Simulation summary

optB88-vdW//rev-vdW-DF2 run on dissociation of adsorbed AlBrCl2 into adsorbed AlCl2 and an adsorbed Br atom on Al-terminated γ-TiAl(110) (remark: this method puts whole depositions too far uphill) finished: reaction energy at infinite separation of the adsorbed species = 0.12 eV
optB88-vdW//rev-vdW-DF2 run on c-[C(CHCH3)CHCH(O)CHCHCH]* + O* → c-[C(CHCH2)CHCH(O)CHCHCH]* + OH* on Mo(111) (remark: not checked against measurements) finished: reaction energy at infinite separation of the adsorbed species = 0.31 eV
rev-vdW-DF2 run on surface reaction cyclo[CCHCHCHCHCH](a) → CHCHCHCHCHC(a) on the Ni(111) facet (remark: not checked against measurements) finished: reaction energy at infinite separation of the adsorbed species = 0.11 eV
ωB97M-V//r2SCAN+rVV10 run on a-HfO2 with an OH site density of 6.7 sites/nm², reaction O-H* + HfCl4 → O-HfCl3* + HCl at a full inhibitor layer of pyrrole (bound by pyrrole + OH* → C4H4N* + H2O; 3.3 per nm²), surface cell area 1.19 nm² (remark: not checked against measurements; one patch of a glass that a learned potential made) finished: overall reaction energy, separated reactants to separated products = -0.50 eV
r2SCAN+rVV10//rev-vdW-DF2 run on SiC* → C* + Si* on the Al-terminated (110) surface of Al3Ti (remark: not checked against measurements) finished: reaction energy at infinite separation of the adsorbed species = 0.70 eV
rev-vdW-DF2//r2SCAN+rVV10 run on Si0.75Ge0.25(001)-(2×1) at the Si in-plane lattice parameter (ε = −1.0%), otherwise clean, reaction H* + H* → H2(g) (recombinative desorption) at neighbouring atoms of two dimers in one row (Si-H and Ge-H), 2.36 nm² supercell (remark: not checked against measurements; one random arrangement of the alloy) finished: reaction energy to the separated products = 0.99 eV, reaction energy, final state = products on the surface before desorption = 0.92 eV, E_des of the gaseous product = 0.07 eV
rev-vdW-DF2 run on the reaction Hf(NH3)CpCl2* → Hf(NH3)CpCl* + Cl* on Hf/N-terminated HfN(100) (remark: this method puts whole depositions too far uphill; the program warned about an electronic state) finished: reaction energy at infinite separation of the adsorbed species = 0.03 eV
rev-vdW-DF2 run on cyclo[C(CH2CH3)CH2CH2CH2CH2CH]* → cyclo[C(CH2CH3)CH2CH2CH2CHCH]* + H* on Ru(10-15) (remark: not checked against measurements) finished: reaction energy at infinite separation of the adsorbed species = -0.66 eV
rev-vdW-DF2 run on dissociation of adsorbed SiH3SiH into adsorbed SiH3 and SiH on the Si-terminated NiSi2(111) surface (remark: not checked against measurements) finished: reaction energy at infinite separation of the adsorbed species = -0.28 eV
RPBE//r2SCAN+rVV10 run on H-covered GaN(0001), with one Al atom in the nearest like top site that isn't bonded to the site, reaction H* + H* → H2(g) (recombinative desorption) at two neighbouring top atoms (Ga-H and Ga-H), θ_H = 0.75 ML, cell area 1.05 nm² (remark: not checked against measurements) finished: reaction energy to the separated products = 1.97 eV, reaction energy, final state = products on the surface before desorption = 2.02 eV, E_des of the gaseous product = -0.06 eV
rev-vdW-DF2 run on the reaction (CH3)3CNH2* → (CH3)3CNH* + H* on N-terminated ε-TaN(10-11) (remark: not checked against measurements) finished: reaction energy at infinite separation of the adsorbed species = -1.09 eV
rev-vdW-DF2 run on reaction Sc(CH3NC(CH3)NCH2)* → Sc* + CH3NC(CH3)NCH2* on Al/Sc-terminated Al3Sc(111) precovered with 12.1 N per nm², supercell area of 1.16 nm² (remark: this method puts whole depositions too far uphill; the surface itself rearranges; the layer rearranges into a lower form than its reference; the layer rearranges into a higher form than its reference, and a lower one may exist; the layer has a lower arrangement that the search missed; may include a further rebuilding of the surface) finished: reaction energy at infinite separation of the adsorbed species = -0.21 eV
rev-vdW-DF2//r2SCAN+rVV10 run on otherwise H-covered Si(001)-2×1, reaction CH3* + H* → CH4(g) (recombinative desorption) at neighbouring atoms of two dimers in one row (Si-CH3 and Ge-H), 2.36 nm² cell (remark: not checked against measurements; a state with two lone dangling bonds may have a lower, spin-polarized form) finished: reaction energy to the separated products = 1.71 eV, reaction energy, final state = products on the surface before desorption = 1.59 eV, E_des of the gaseous product = 0.11 eV
r2SCAN+rVV10//rev-vdW-DF2 run on MoSi2(10-11) surface reaction CH2CHCHC* → CHCHCHC* + H* (hexagonal crystal structure, Si-terminated slab) (remark: not checked against measurements) finished: reaction energy at infinite separation of the adsorbed species = -0.24 eV
rev-vdW-DF2//r2SCAN+rVV10 run on NiAl(110) surface carrying 1.1 Cl atoms per nm² on its terrace, etch step *Al + *Cl → AlCl(g) (the Al is an adatom, and takes Cl from the terrace), 0.92 nm² supercell (remark: not checked against measurements) finished: reaction energy to the separated products = 1.17 eV, ΔE_r for forming the adsorbed products, before they desorb = -1.14 eV, desorption energy (E_des) of the gas-phase product = 2.31 eV
rev-vdW-DF2 run on Mo–H bond scission of MoH* to Mo* + H* over the Si termination of Mo3Si(110) (remark: this method puts whole depositions too far uphill) finished: reaction energy at infinite separation of the adsorbed species = 0.31 eV
r2SCAN+rVV10//rev-vdW-DF2 run on IrSi(011) surface step from Si3H8* + F* to SiH3SiH2SiH2* + HF* (terminating layer Si, crystal axes b < a < c) (remark: not checked against measurements; an adsorbate has partly split) finished: reaction energy at infinite separation of the adsorbed species = -0.57 eV
r2SCAN+rVV10 run on a-SiO2 with an OH site density of 4.1 sites/nm², reaction [C11H19O2]* + HfCp(NMe2)3 → NMe2* + [C11H19O2]Hf(C5H5)(NMe2)2* (HfCp(NMe2)3 = (cyclopentadienyl)tris(dimethylamido)hafnium) at a full inhibitor layer of 2,2,6,6-tetramethyl-3,5-heptanedione (enol) (bound by Hthd + OH* → C11H19O2* + H2O; 1.4 per nm²), less one molecule per cell,, surface cell area 1.45 nm² (remark: not checked against measurements; one patch of a glass that a learned potential made; other bonds change too; the slab has a lower form) finished: ΔE_rxn (separated reactants → adsorbed products) = -2.13 eV
RPBE//rev-vdW-DF2 run on decomposition of chemisorbed or physisorbed CH3OH to surface-bound CH3O and H on Co/Si-terminated CoSi(100) (remark: not checked against measurements) finished: reaction energy at infinite separation of the adsorbed species = -0.35 eV
rev-vdW-DF2 run on cyclo[C(CH2)CHCHCHCH]* dissociation to cyclo[C(CH2)CCHCHCH]* + H* over the Sc/Si-terminated (010) surface of ScSi (indexed with c < a < b) (remark: not checked against measurements) finished: reaction energy at infinite separation of the adsorbed species = 0.52 eV
rev-vdW-DF2 run on surface reaction CCCCC_ads → CCCC_ads + C_ads at the Si-terminated (10-12) surface of TaSi2 (remark: not checked against measurements; the surface itself rearranges) finished: reaction energy at infinite separation of the adsorbed species = -0.37 eV
r2SCAN+rVV10//rev-vdW-DF2 run on decomposition of chemisorbed or physisorbed IrCl(CO)2 to surface-bound Ir(CO)2 and Cl on Al/Ir-terminated IrAl(110) (remark: this method puts whole depositions too far uphill) finished: reaction energy at infinite separation of the adsorbed species = -0.30 eV
r2SCAN+rVV10//rev-vdW-DF2 run on surface reaction CH3CH_ads → CH3C_ads + H_ads on single-crystal Ir(111) (remark: not checked against measurements) finished: reaction energy at infinite separation of the adsorbed species = -1.06 eV
rev-vdW-DF2//r2SCAN+rVV10 run on fluorinated alpha-Al2O3(0001), 15.3 F/nm², ligand transfer F* + BCl3 → Cl* + BFCl2, which hands Cl to a top Al atom (originally bonded to 3 O and 3 F), 1.37 nm² supercell (remark: not checked against measurements; a surface atom is also pulled from its site) finished: energy change from the separated reactants to the products as adsorbed, desorption not included = 1.60 eV